{"formula": "Ba₂Cu₃BiO₆(101) slab", "sg": "#123", "case": "7.3 Å thick layer", "xc": "HSE06", "electronic DOS in a window of about ±0.2 eV centered on the Fermi energy [states/eV per atom]": 0.333}
{"formula": "LaIrGe(001) slab", "sg": "#198", "case": "6.5 Å thick layer", "xc": "r2SCAN+D3(BJ)-ATM", "surface energy per unit area [J/m^2]": 1.46}
{"formula": "La₈Ag₂Al(110) slab", "sg": "#12", "case": "9.8 Å thick layer", "xc": "HSE06", "workfunction [eV]": 2.68}
{"formula": "SiO₂", "sg": "#1", "case": "neutral iron interstitial defect, 48-atom simulation cell", "xc": "HSE06", "computed largest Eg near the Fermi energy [eV]": 2.258, "computed E_LUMO − E_HOMO [eV]": 2.001, "total spin magnetic moment of the cell [μ_B]": 4, "largest on-site spin moment [μ_B]": 3.553, "measured": "undoped SiO2 (quartz, P3121): band gap 9.0 eV (approximate)"}
{"formula": "LiMgInO₃(010) slab", "sg": "#44", "case": "8.6 Å thick layer", "xc": "HSE06", "⟨dNN⟩ [Å]": 2.111, "film thickness measured between the outermost atomic centers [Å]": 6.638, "separation of the closest pair of atoms [Å]": 2.056}
{"formula": "TiCoNiZn", "sg": "#216", "xc": "SevenNet-l3i5 (machine-learned potential)", "ΔHf [eV per atom]": -0.41}
{"formula": "TiMoN₂", "sg": "#194", "xc": "r2SCAN", "electronic DOS in a window of about ±0.4 eV centered on the Fermi energy [states/eV per atom]": 0.415}
{"formula": "Ag₃Al₄", "sg": "#146", "case": "neutral aluminum self-interstitial, supercell size: 28 atoms, chemical potential limit: Al-rich", "xc": "MACE-MPA-0 (machine-learned potential)", "E_form [eV]": 2.15}
{"formula": "ordered ZrS₁.₅Se₀.₅", "case": "chlorine at the sulfur position (site 1 of 3) in a sheet, sublattice concentration 1/18", "xc": "GFN1-xTB (tight binding)", "computed largest Eg near the Fermi energy [eV]": 1.022, "computed E_LUMO − E_HOMO [eV]": 0.000}
{"formula": "MoP", "sg": "#156", "case": "hafnium at the molybdenum position, sublattice concentration 1/18", "xc": "r2SCAN", "energy of substitution [eV]": -0.71}
{"formula": "Sc₆PtSeS", "sg": "#174", "xc": "PBEsol", "density [g cm⁻³]": 5.610, "⟨dNN⟩ [Å]": 2.733, "lattice constant a [Å]": 7.366, "lattice constant c [Å]": 3.627, "mean Se–neighbor distance (9 nearest neighbors) [Å]": 2.880, "mean S–neighbor distance (9 nearest neighbors) [Å]": 2.803}
{"formula": "In3GaAs2Sb2", "sg": "C2/m", "case": "(100) surface, 20.1 Å film", "xc": "r2SCAN", "electronic DOS in a window of about ±0.2 eV centered on the Fermi energy [states/eV per atom]": 0.481}
{"formula": "YScIn₂N₄", "sg": "#12", "case": "germanium at the indium position (site 2 of 2), Ge doping level: 25%", "xc": "r2SCAN", "lattice constant a [Å]": 21.45, "b [Å]": 3.356, "lattice constant c [Å]": 5.641, "mean distance between the dopant and its 6 nearest neighbours [Å]": 2.251, "relative variation of the volume per atom [%]": -1.379}
{"formula": "HfIrCoIn", "sg": "#44", "xc": "r2SCAN", "cell volume per atom [Å^3/atom]": 16.3}
{"formula": "Y₃Ir₂Pd", "sg": "#65", "xc": "MS1", "electronic DOS in a window of about ±0.4 eV centered on the Fermi energy [states/eV per atom]": 0.422}
{"formula": "Pb₂HfRuO₆(100) slab", "sg": "#87", "case": "11.3 Å thick layer", "xc": "HSEsol", "largest on-site spin moment [μ_B]": 1.300}
{"formula": "ordered Hf₀.₆Zr₀.₄S₁.₆Te₀.₄", "sg": "#8", "case": "2D sheet, 1-layer", "xc": "r2SCAN+D3(BJ)", "VBM depth below vacuum [eV]": 5.31}
{"formula": "CdHg2Zn2Te5", "sg": "R3m", "xc": "HSE06", "computed direct gap Eg,dir [eV]": 0.854}
{"formula": "PtPdNi₂", "case": "(112̄0)-cut slab, thickness ~8 Å, Fe replacing the outermost Pd atoms", "xc": "HSE06", "workfunction [eV]": 4.32}
{"formula": "LuPtAs", "sg": "P63/mmc", "xc": "r2SCAN", "lattice constant a [Å]": 4.229, "lattice constant c [Å]": 14.96}
{"formula": "ordered In₀.₆Al₀.₄As₀.₂Sb₀.₈", "sg": "#5", "case": "neutral missing indium atom (next to 4 Sb), 30-atom cell, μi = μi(pure element)", "xc": "N12", "remark": "doubtful: it includes the strain energy of another functional's geometry", "E_form [eV]": 2.50}
{"formula": "La4PdPt3Si4", "sg": "C2", "xc": "MACE-MPA-0 (machine-learned potential)", "shear modulus (VRH average) [GPa]": 27.90, "modulus of elasticity (Hill average) [GPa]": 75.36, "maximum phonon frequency at Γ (simulation cell) [cm^-1]": 289.2, "mixing enthalpy with respect to I41md LaPdSi and I41md LaPtSi [meV per atom]": -0.565, "Poisson's ratio (Hill)": 0.351, "longitudinal sound velocity vl (polycrystalline) [km/s]": 3.820}
{"formula": "AgNCO", "sg": "P21/m", "case": "Re substituting for Ag, 1 in 8", "xc": "HISS", "remark": "doubtful: the result may have an error that comes from the set-up or the analysis", "largest on-site spin moment [μ_B]": 2.158}
{"formula": "CaTi₂O₄", "sg": "#63", "case": "bismuth at the calcium position, sublattice concentration 1/6", "xc": "MS0", "electronic DOS in a window of about ±0.4 eV centered on the Fermi energy [states/eV per atom]": 0.396}
{"formula": "Sr₂ZnWO₆(100) slab", "sg": "#87", "case": "8.3 Å thick layer", "xc": "HSE06", "computed band gap [eV]": 3.85}
{"formula": "RuTlF₆", "sg": "#166", "xc": "r2SCAN", "ΔHf [eV per atom]": -2.08}
{"formula": "L12 MnNi₃", "sg": "#221", "case": "beryllium at the nickel position, sublattice concentration 1/24", "xc": "r2SCAN", "electronic DOS in a window of about ±0.4 eV centered on the Fermi energy [states/eV per atom]": 0.614, "spin polarisation near the Fermi level [%]": -28.31, "total spin magnetic moment of the cell [μ_B]": 43.2, "largest on-site spin moment [μ_B]": 3.634}
{"formula": "B11 TiAu", "case": "platinum at the gold position, sublattice concentration 1/16", "xc": "HSE06", "energy of substitution [eV]": -0.91}
{"formula": "AgInSe₂", "sg": "#166", "case": "bismuth at the selenium position, sublattice concentration 1/26", "xc": "r2SCAN", "electronic DOS in a window of about ±0.4 eV centered on the Fermi energy [states/eV per atom]": 0.271}
{"formula": "Mn₂PtNi₅", "sg": "#55", "case": "neutral platinum-on-manganese antisite, 32-atom simulation cell", "xc": "PBEsol", "electronic DOS in a window of about ±0.4 eV centered on the Fermi energy [states/eV per atom]": 1.168, "spin polarisation near the Fermi level [%]": 4.02, "total spin magnetic moment of the cell [μ_B]": 34.47, "largest on-site spin moment [μ_B]": 3.218}
{"formula": "Ba5Mg", "sg": "C2/m", "xc": "r2SCAN+D3(BJ)", "cell volume per atom [Å^3/atom]": 56.1}
{"formula": "Co₂Al₅", "sg": "#194", "case": "tin at the aluminum position (next to 6 Al and 6 Co), sublattice concentration 1/20", "xc": "PET-OMat-S (machine-learned potential)", "energy of substitution [eV]": 1.87}